Task: estimate the PET-OMAD-S (machine-learned potential) result for SnAgSb (F-43m).
Answer: formation energy 0.06 eV/atom

Task: estimate the HSE06 hybrid DFT result for PtRbCsH4 (I-4m2) (+1% strain applied along the [100] axis).
Answer: theoretical smallest direct gap 3.685 eV, energy relative to the unstrained cell 0.083 meV/atom and uniaxial stress, positive in tension 0.112 GPa

Q: What does MACE-MPA-0 (machine-learned potential) give for Pd9Ni2Au (P4/mmm)?
A: The formation energy is 0.01 eV/atom.

Q: What does r2SCAN meta-GGA give for GaAlPt2Rh (Cmmm) (biaxial ε_∥ = -1.2%, (100) plane)?
A: The volume is 14.5 Å³/atom.

Q: What does DFT (PBEsol) give for HgSbP (R3m)?
A: The elastic constant C44 is 4.34 GPa, the Poisson's ratio (Hill average) is 0.361, the longitudinal speed of sound in a polycrystal is 2.187 km/s, the transverse speed of sound in a polycrystal is 1.021 km/s and the elastic Debye temperature is 117.6 K.

Q: What does HSEsol give for AlAuSr2 (Amm2) (remark: without LO-TO splitting)?
A: The highest zone-center phonon is 280 cm-1.

Q: What does optPBE-vdW give for Au3RuCa2O6 (C2/m)?
A: The density of states within about 0.4 eV of the Fermi level is 0.419 states/eV per atom, the spin polarisation near the Fermi level is 13.64 % and the largest spin moment on one atom is 1.569 μB.

Task: estimate the r2SCAN meta-GGA result for GaMn4V3 (R-3m) (remark: doubtful).
Answer: formation energy -0.29 eV/atom

Q: What does r2SCAN meta-GGA give for CaFeSi2 (Cmcm)?
A: The density of states within about 0.2 eV of the Fermi level is 0.514 states/eV per atom and the largest spin moment on one atom is 2.164 μB.

Q: What does DFT-LDA give for MgRbP (P4/nmm)?
A: The theoretical smallest direct gap is 1.704 eV.

Q: What does PET-OMat-S (machine-learned potential) give for NiAl4 (I4/m) (+2.4% biaxial strain in the (001) plane, other dimensions held)?
A: The energy relative to the unstrained cell is 10.99 meV/atom and the mean in-plane stress, positive in tension is 4.926 GPa.

Q: What does DFT (PBEsol) give for VBiSe4 (Pnna) (lattice parameters set to BiTaSe4 values)?
A: The magnetic moment is 0.03 μB/atom.